{"formula": "Pt3W", "sg": "P4/mmm", "xc": "BEEF-vdW", "volume per atom [Å3/atom]": 15.8}